Computed values

compound, symmetry, case, theory, remark, ΔEf [eV]
Mg₃YCu₈, No. 8, "neutral copper monovacancy (site 2 of 4), 36-atom cell, from the pure elements", DFT-HSE06, doubtful: it includes the strain energy of another functional's geometry, 1.02
Ti6Bi2N, P-3m1, "neutral H interstitial, 27-atom cell, from the pure elements", DFT (LDA), doubtful: it includes the strain energy of another functional's geometry, -1.28
EuFe4P12, Im-3, "neutral P-on-Fe antisite, 34-atom cell, from the pure elements", DFT-PBEsol, -, 2.02
wurtzite cadmium telluride, -, "neutral interstitial copper atom, 36-atom cell, Te-rich", DFT-PBEsol, doubtful, 1.71
Mo₉NiSi₆, No. 5, "neutral antisite silicon on the molybdenum sublattice (15-fold site), 32-atom cell, from the pure elements", r2SCAN+SOC, doubtful: it includes the strain energy of another functional's geometry, 1.74
Y₄SiSe₃, No. 139, "neutral antisite silicon on the selenium sublattice (site 2 of 2), 32-atom cell, from the pure elements", DFT-r2SCAN, -, 1.99
Ti₅Al₁₁, No. 99, "neutral antisite titanium on the aluminum sublattice (site 1 of 7), 32-atom cell, Ti-rich", DFT-HSE06, doubtful: it includes the strain energy of another functional's geometry, -0.32
Mg₃Ir₂PtIn₃, No. 189, "neutral interstitial nitrogen atom, 27-atom cell, from the pure elements", OFR2, doubtful: it includes the strain energy of another functional's geometry, 0.80
ScTaFe₄, No. 216, "neutral interstitial carbon atom, 24-atom cell, from the pure elements", BEEF-vdW, doubtful: it includes the strain energy of another functional's geometry, 0.89
In3Al4P6As, Cm, "neutral In vacancy (site 2 of 3), 42-atom cell, from the pure elements", DFT (LDA), doubtful: it includes the strain energy of another functional's geometry, 4.51
CaY₂ZrP₄, No. 10, "neutral yttrium monovacancy (site 2 of 2), 32-atom cell, from the pure elements", MS-PBEl, doubtful: it includes the strain energy of another functional's geometry, 7.41
LaCu₁₀In, No. 47, "neutral copper monovacancy (site 1 of 5), 24-atom cell, from the pure elements", PET-OMat-S (machine-learned potential), -, 0.61
Hf₅Sb₃, No. 69, "neutral hafnium interstitial, 32-atom cell, Hf-rich", DFT-HSE06, doubtful: it includes the strain energy of another functional's geometry, 5.30
HfIr₆Si₄, No. 187, "neutral silicon monovacancy (6-fold site), 33-atom cell, from the pure elements", r2SCAN+SOC, doubtful: it includes the strain energy of another functional's geometry, 2.85
CsScS2, R-3m, "neutral Sc interstitial, 28-atom cell, from the pure elements", DFT-PBEsol, doubtful, 1.74
ZrRu₆P₄, No. 187, "neutral ruthenium monovacancy (4-fold site), 33-atom cell, from the pure elements", DFT-r2SCAN, -, 1.46